First-principles data

TaNb<sub>6</sub>Mo<sub>2</sub>(100) surface [C2/m], 9.7 Å thick; r²SCAN+SOC; electron work function: 3.77 eV
Co3Ni3Cu [P63/m], (0001) surface, 10.0 Å film; LDA; magnetization M: 0.97 Bohr magnetons per atom
Ca2Rh3Zn [R-3m], neutral Ca vacancy, 24-atom cell, from the pure elements; PBEsol; E<sub>form</sub>: 2.90 eV
Rb<sub>5</sub>AgAs<sub>2</sub>(11-20) surface [R-3m], 8.9 Å thick; HSE06; surface formation energy: 0.32 J/m²